Simulation summary

TiSnS$_{2}$TeSe (P3m1, no. 156), 1 + 1 superlattice; LDA (remark: doubtful: it includes the strain energy of another functional's geometry); formation enthalpy: -0.83 eV atom⁻¹
ordered ZnTe$_{0.25}$S$_{0.25}$Se$_{0.5}$ (P3m1, no. 156), 2 + 2 superlattice; r²SCAN; hole effective mass m$_{h}$* harmonically averaged over directions: 0.324 mₑ
Ta$_{2}$Mo$_{2}$CN (P2/m, no. 10); PBEsol; volume per atom: 12.7 Å³ per atom
Cs$_{2}$Se (Fm$\bar{3}$m, no. 225); PBE; formation enthalpy: -1.09 eV atom⁻¹
ordered PbSi$_{0.5}$Ge$_{0.5}$C$_{2}$ (P3m1, no. 156), 1 + 1 superlattice; HSE06@PBE; theoretical bandgap: 1.05 eV
ordered GaSe$_{0.5}$S$_{0.5}$, 2D sheet, two layers, parallel, S over Ga; PBE+D3(BJ); lattice constant a: 3.680 Å; nearest-neighbor distance averaged over all atoms: 2.409 Å; vertical distance between the top and bottom atoms: 12.53 Å; centre-to-centre interlayer spacing: 7.808 Å
Zn₂AsBr, 2D sheet; PBE+D3(BJ); lattice constant a: 4.121 Å; nearest-neighbor distance averaged over all atoms: 2.448 Å; vertical distance between the top and bottom atoms: 3.607 Å
NbWRe (Cmmm, no. 65), 1 + 1 superlattice; MACE-MPA-0 (machine-learned potential); Voigt–Reuss–Hill shear modulus: 131.9 GPa; modulus of elasticity (Hill average): 352.2 GPa; Hill-averaged Poisson ratio: 0.334; longitudinal wave velocity of the polycrystalline aggregate: 5.812 km/s; isotropic aggregate V$_{S}$: 2.898 km/s; θ$_{D}$^el: 381.7 K
Fe$_{2}$Ni$_{2}$Co (P4/n, no. 85), 2 + 2 superlattice; PBEsol; density: 8.841 g/cm3; nearest-neighbor distance averaged over all atoms: 2.393 Å; lattice constant a: 6.400 Å; c lattice constant: 5.282 Å; average nearest-neighbor distance around Fe (CN = 8): 2.423 Å; average nearest-neighbor distance around Ni (CN = 8): 2.417 Å
ordered Sr$_{0.5}$Ca$_{0.5}$H$_{2}$ (P4/mmm, no. 123), 1 + 1 superlattice; PBE+D3(BJ); formation enthalpy: -0.57 eV atom⁻¹
TiSSe, 2D sheet, two layers, turned 180°, Se over Se; r²SCAN; work function Φ: 5.57 eV
SiGe (I-4m2), 3 + 3 superlattice; LDA; volume per atom: 20.8 Å³ per atom
CoNiAl$_{2}$ (P4/mmm, no. 123); PBE; magnetic moment per atom: 0.13 μB/atom
GaTe, 2D sheet, two layers, turned 180°, Te over Te; PBE+D3; ionization potential (IP): 5.05 eV
rutile WO2 (P42/mnm); PBE+D3(BJ)-ATM; mean density of states in a window of roughly ±0.4 eV centred on E$_{F}$: 0.276 states/eV per atom
VTe$_{2}$, 2D sheet; rev-vdW-DF2; ionization potential (IP): 5.25 eV
PtSeTe (P3m1, no. 156); PBE (remark: doubtful: it includes the strain energy of another functional's geometry); formation enthalpy: -0.33 eV atom⁻¹
VSnS$_{4}$ (P2/m, no. 10); PBE+D3(BJ); volume per atom: 19.5 Å³ per atom
GeBiSbTe₄, ultrathin sheet, double layer, interlayer rotation 180°, Te over a subsurface Te site; HSE06; theoretical smallest direct gap: 0.202 eV
HfTiCN (P3m1, no. 156); PBE; volume per atom: 11.2 Å³ per atom
PtSSe, sheet; PBE+D3(BJ) (remark: doubtful); ionization potential (IP): 6.34 eV
Sr$_{2}$Ca$_{2}$As$_{2}$O (I4/mmm, no. 139), 1 + 1 superlattice; MACE-MPA-0+D3(BJ) (machine-learned potential); volume per atom: 25.5 Å³ per atom
ordered NiCuAl$_{0.5}$In$_{0.5}$ (P3m1, no. 156), 2 + 2 superlattice; PBEsol; density: 7.971 g/cm3; nearest-neighbor distance averaged over all atoms: 2.493 Å; lattice constant a: 2.778 Å; c lattice constant: 24.07 Å; average nearest-neighbor distance around Al (CN = 12): 2.643 Å; average nearest-neighbor distance around In (CN = 12): 2.748 Å
ordered Cs$_{0.5}$Rb$_{0.5}$CuS$_{2}$ (C2/m, no. 12), 2 + 2 superlattice; r2SCAN+D3(BJ); CBM effective mass: 0.85 mₑ
ordered Al$_{0.5}$In$_{0.5}$GaNAs (Pc, no. 7), 2 + 2 superlattice; WC; mean density of states in a window of roughly ±0.4 eV centred on E$_{F}$: 0.128 states/eV per atom
MoSeTe (P-6m2); optB88-vdW (remark: doubtful: it includes the strain energy of another functional's geometry); formation enthalpy: -0.34 eV atom⁻¹
In2Al4As4BiP (P3m1), 2 + 2 superlattice; PET-OMat-S (machine-learned potential); formation enthalpy: -0.28 eV atom⁻¹
LaLuGeI$_{2}$, 2D sheet, two layers, parallel, I over Lu; PET-OMAD-S+D3(BJ) (machine-learned potential); adhesion energy between the two layers: 0.418 J/m^2
Ba$_{2}$TiRuO$_{6}$ (P4/mmm, no. 123); SevenNet-0 (machine-learned potential); Voigt–Reuss–Hill shear modulus: 74.94 GPa; modulus of elasticity (Hill average): 192.7 GPa; elastic stiffness constant C$_{11}$: 225.1 GPa; elastic stiffness constant C$_{12}$: 106.8 GPa; elastic stiffness constant C$_{13}$: 110.5 GPa; elastic stiffness constant C$_{33}$: 244.8 GPa
CeYCu4Si2Ge2 (P4mm), 1 + 1 superlattice; SevenNet-l3i5 (machine-learned potential); formation enthalpy: -0.55 eV atom⁻¹
TiS2, sheet, two layers, turned 180°, S over S; LDA (VWN); theoretical bandgap: 0.00 eV
ZrSnS$_{3}$Te (P2$_{1}$, no. 4), 4 + 4 superlattice; r²SCAN; density: 3.630 g/cm3; nearest-neighbor distance averaged over all atoms: 2.471 Å; lattice constant a: 6.230 Å; lattice parameter b: 6.013 Å; c lattice constant: 21.22 Å; conventional-cell β: 93.26 degrees